{"formula": "BaAc3", "sg": "Pm-3m", "xc": "DFT-PBE", "magnetization M [μB/atom]": 0.00}
{"formula": "tetragonal Eu₂O₂Br", "sg": "I4/mmm, No. 139", "xc": "DFT-r2SCAN", "remark": "the magnetic order is undecided", "magnetization M [μB/atom]": 2.60}
{"formula": "hexagonal MgAu₃", "sg": "P6₃/mmc, No. 194", "xc": "DFT-r2SCAN", "magnetization M [μB/atom]": 0.00}
{"formula": "monoclinic tricalcium tungstate (Ca₃WO₆)", "sg": "P2₁/c, No. 14", "xc": "DFT-r2SCAN", "magnetization M [μB/atom]": 0.00}
{"formula": "tetragonal Tl₂TeI₄", "sg": "I4/mmm, No. 139", "xc": "r2SCAN+rVV10", "magnetization M [μB/atom]": 0.00}
{"formula": "trigonal CdThTeO₆", "sg": "P312, No. 149", "xc": "r2SCAN+rVV10", "magnetization M [μB/atom]": 0.00}
{"formula": "rhombohedral CaCuAl₂", "sg": "R3̄m, No. 166", "xc": "DFT-r2SCAN", "magnetization M [μB/atom]": 0.00}
{"formula": "monoclinic PuNiSi₃", "sg": "P2/m, No. 10", "xc": "DFT-r2SCAN", "magnetization M [μB/atom]": 0.00}
{"formula": "rhombohedral ordered Na₀.₅Li₀.₅F", "sg": "R3̄m, No. 166", "xc": "DFT-r2SCAN", "magnetization M [μB/atom]": 0.00}
{"formula": "InAlS2", "sg": "P21/c", "xc": "r2SCAN+rVV10", "magnetization M [μB/atom]": 0.00}
{"formula": "cubic CsRaPt₄", "sg": "F4̄3m, No. 216", "xc": "r2SCAN+rVV10", "magnetization M [μB/atom]": 0.00}
{"formula": "hexagonal Bi₂Si₆O₁₅", "sg": "P6₃/m, No. 176", "xc": "PBE0", "magnetization M [μB/atom]": 0.00}
{"formula": "trigonal Pt₂In₃", "sg": "P3̄m1, No. 164", "xc": "DFT-PBE", "magnetization M [μB/atom]": 0.00}
{"formula": "orthorhombic K₂SnTe₂", "sg": "Pnma, No. 62", "xc": "r2SCAN+rVV10", "magnetization M [μB/atom]": 0.00}
{"formula": "rhombohedral SrMgS₂", "sg": "R3̄m, No. 166", "xc": "DFT-r2SCAN", "magnetization M [μB/atom]": 0.00}
{"formula": "orthorhombic lutetium oxyfluoride (LuOF)", "sg": "Fddd, No. 70", "xc": "DFT-r2SCAN", "magnetization M [μB/atom]": 0.00}
{"formula": "rhombohedral sodium metaborate (NaBO₂)", "sg": "R3̄c, No. 167", "xc": "DFT-r2SCAN", "magnetization M [μB/atom]": 0.00}
{"formula": "monoclinic Ba₂ZnPN", "sg": "C2/m, No. 12", "xc": "r2SCAN+rVV10", "magnetization M [μB/atom]": 0.00}
{"formula": "L12 PdCu3", "sg": "Pm-3m", "xc": "DFT-PBE", "magnetization M [μB/atom]": 0.00}
{"formula": "monoclinic SrB₄N₄Te", "sg": "P2₁/m, No. 11", "xc": "r2SCAN+rVV10", "magnetization M [μB/atom]": 0.00}
{"formula": "cubic OsBe", "sg": "Pm3̄m, No. 221", "xc": "DFT-r2SCAN", "magnetization M [μB/atom]": 0.00}
{"formula": "rhombohedral LaThPbSb", "sg": "R3m, No. 160", "xc": "DFT-r2SCAN", "magnetization M [μB/atom]": 0.00}
{"formula": "trigonal Mg₃Zn₄Ge₄TeO₁₈", "sg": "P3, No. 143", "xc": "DFT-r2SCAN", "magnetization M [μB/atom]": 0.00}
{"formula": "orthorhombic Ba₄Ag₃F₁₁", "sg": "Immm, No. 71", "xc": "r2SCAN+rVV10", "magnetization M [μB/atom]": 0.00}
{"formula": "hexagonal CeRhSb", "sg": "P6₃/mmc, No. 194", "xc": "r2SCAN+rVV10", "magnetization M [μB/atom]": 0.00}
{"formula": "rhombohedral GaAlSeS₂", "sg": "R3̄m, No. 166", "xc": "optB86b-vdW", "magnetization M [μB/atom]": 0.00}
{"formula": "tetragonal BBO (BaB₂O₄)", "sg": "I422, No. 97", "xc": "DFT-r2SCAN", "magnetization M [μB/atom]": 0.00}
{"formula": "HfPS", "sg": "P4/nmm", "xc": "DFT-r2SCAN", "magnetization M [μB/atom]": 0.00}
{"formula": "rhombohedral cesium lead bromide (CsPbBr₃)", "sg": "R3̄, No. 148", "xc": "r2SCAN+rVV10", "magnetization M [μB/atom]": 0.00}
{"formula": "TaO(PO4)", "sg": "P4/nmm", "xc": "DFT-PBEsol", "magnetization M [μB/atom]": 0.00}
{"formula": "cubic Lu₂MgTe₄", "sg": "Fd3̄m, No. 227", "xc": "r2SCAN+rVV10", "magnetization M [μB/atom]": 0.00}
{"formula": "tetragonal PTO", "xc": "rev-vdW-DF2", "magnetization M [μB/atom]": 0.00}